Calculated properties

Q: What does r²SCAN+rVV10 give for the (10-14) surface plane of MgCaS2 (R-3m)?
A: The surface energy γ is 0.6 J/m².

Q: What does r²SCAN give for the (211) surface of TaZn3 (Pm-3m)?
A: The surface energy γ is 2.3 J/m².

Task: estimate the r²SCAN result for the (116) surface of HfTi2Al5 (I4/mmm).
Answer: surface energy γ 1.9 J/m²

Task: estimate the r²SCAN+rVV10 result for the (210) surface plane of Zr3Si2 (P4/mbm).
Answer: surface energy γ 2.5 J/m²

Q: What does r²SCAN give for the (001) surface of KNaGdTaO5 (P4/nmm)?
A: The surface energy γ is 0.7 J/m².

Q: What does r²SCAN+rVV10 give for the (100) surface plane of CdAg2SiTe2S2 (C2)?
A: The surface energy γ is 0.4 J/m².

Task: estimate the r²SCAN+rVV10 result for the (10-14) surface plane of GeSb4S7 (P-3m1).
Answer: surface energy γ 0.3 J/m²

Q: What does r²SCAN+rVV10 give for the (310) surface plane of Gd4As3 (I-43d)?
A: The surface energy γ is 1.2 J/m².